Calculated properties

Calculations on Sn2GeSi (space group R3m) with LDA yield a volume of 27.4 Å3/atom. Calculations on tetragonal Zn3BeTe4 (space group P-4m2, tetragonal) (-1.2% biaxial strain in the (100) plane) with OFR2 yield a volume of 26.0 Å3/atom. With rMS-RPBEl, we obtain for 3R-silver indium oxide (+2.4% uniaxial strain along [1-100], other dimensions held) a strain energy per atom of 3.504 meV/atom and a uniaxial stress (tension positive) of 3.481 GPa. Calculations on rhombohedral AlPt3 (space group R-3m, rhombohedral) with r²SCAN yield a cell length a of 5.502 Å, a length of lattice vector c of 6.733 Å, a D_calc of 17.28 g/cc, an average nearest-neighbor distance of 2.750 Å and a mean bond length at the Al site for 12-fold coordination of 2.750 Å. Measurements on AlPt3 (phase not stated) find a density of 17.453 g/cm³ (X-ray).